Computed values

orthorhombic indium(III) fluoride (No. 62) by HSE06@PBE -> calculated smallest direct gap 5.410 eV; vs observed: InF3 (R-3c): band gap = 8.2 eV
α-lithium metaaluminate, -1% strain applied along the [0001] axis by RPBE -> calculated smallest direct gap 6.145 eV
hexagonal AlB5N6 (No. 187) by hybrid DFT (HSE06) -> calculated smallest direct gap 5.129 eV
orthorhombic SnSi11 (No. 25) by hybrid DFT (HSE06) (remark: doubtful: the step to a band edge, which was taken from another method's bands, may not hold here) -> calculated smallest direct gap 0.894 eV